First-principles data

Crystal & Symmetry & System & Theory & Result \\
\hline
RuWSi & F-43m & - & DFT-LDA & electronic DOS in a window of about ±0.2 eV centered on the Fermi energy 0.136 states/eV per atom; G_VRH 87.44 GPa; VRH-averaged elastic modulus E 235.2 GPa; C11 335.2 GPa; C12 211.1 GPa; C44 110.1 GPa \\
RhCu & P-3m1 & in the unit cell of RuRh & r2SCAN meta-GGA & electronic DOS in a window of about ±0.2 eV centered on the Fermi energy 1.162 states/eV per atom; mean magnitude of the group velocity on the Fermi surface 3.225 10⁵ m/s; polarization-averaged intraband plasma energy 6.018 eV; ab-plane unscreened plasma frequency 6.297 eV; ω_p ∥ c 5.417 eV; directionally averaged resistivity–mean free path product 7.161 10⁻¹⁶ Ω m² \\
gamma-titanium monoaluminide & P4/mmm & +3% biaxial strain parallel to (001), zero out-of-plane strain & r2SCAN meta-GGA & electronic DOS in a window of about ±0.2 eV centered on the Fermi energy 0.843 states/eV per atom; mean magnitude of the group velocity on the Fermi surface 3.931 10⁵ m/s; polarization-averaged intraband plasma energy 4.813 eV; ab-plane unscreened plasma frequency 4.998 eV; ω_p ∥ c 4.421 eV; directionally averaged resistivity–mean free path product 9.367 10⁻¹⁶ Ω m² \\
nickel monoaluminide & P-6m2 & - & DFT (PBE) & electronic DOS in a window of about ±0.2 eV centered on the Fermi energy 0.393 states/eV per atom; mean magnitude of the group velocity on the Fermi surface 6.146 10⁵ m/s; polarization-averaged intraband plasma energy 6.081 eV; ab-plane unscreened plasma frequency 4.782 eV; ω_p ∥ c 8.075 eV; directionally averaged resistivity–mean free path product 10.22 10⁻¹⁶ Ω m² \\